DFT results

cubic RhAsTe (001) (space group P2_13, cubic), 12.3-Å-thick slab by OFR2 → EA 4.60 eV
monoclinic KMnF4 (010) (space group P2_1/c, monoclinic), 3.8-Å-thick slab by PBEsol+U → EA 4.51 eV
CaAuBi (space group F-43m), (110) surface, 9.7 Å film by r²SCAN+SOC → EA 3.44 eV
monoclinic ordered PtS0.75Se1.25 (space group Cm, monoclinic), nanosheet, 1 ML by optB88-vdW (remark: doubtful) → EA 4.25 eV
orthorhombic Sr3As2 (010) (space group Immm, orthorhombic), 6.0-Å-thick slab by DFT-HSE06 → EA 2.29 eV
monoclinic ScSbSe2Te (space group Cm, monoclinic), nanosheet, 2-layer-thick film by rVV10 (remark: doubtful) → EA 4.68 eV
BaInTaO5, film with its surfaces parallel to the (110) planes, around 11 Å in thickness, indices relative to the ordered structure's axes by WC → EA 2.60 eV
monoclinic ordered HfS1.2Se0.8 (space group C2/m, monoclinic), nanosheet, 2-layer-thick film by HSE06+D3(BJ) → EA 4.88 eV
Y2O3, (001) film, about 13 Å thick by DFT-PBEsol → EA 1.57 eV
orthorhombic NiMoO4 (110) (space group Cmcm, orthorhombic), 14.1-Å-thick slab by DFT-HSE06 → EA 3.28 eV
rhombohedral TiCl2 (space group R3m, rhombohedral), nanosheet, 4-layer-thick film by HSE06+D3(BJ) (remark: doubtful) → EA 3.23 eV
AsP3, nanosheet by DFT-r2SCAN (remark: doubtful) → EA 3.97 eV
tetragonal Si3Ge2Sn (100) (space group I-4m2, tetragonal), d_slab = 8.0 Å, hydrogen termination by WC → EA 3.51 eV
AgSbSe (space group Pnma), (010) surface, 4.3 Å film by DFT (LDA) → EA 4.70 eV
trigonal Y2CN2O2 (11-20) (space group P-3m1, trigonal), 7.4-Å-thick slab by r²SCAN+rVV10 → EA 1.34 eV
MgCd4S2Te3 (space group R3m), (11-20) surface, 4.4 Å film by DFT-HSE06 → EA 3.19 eV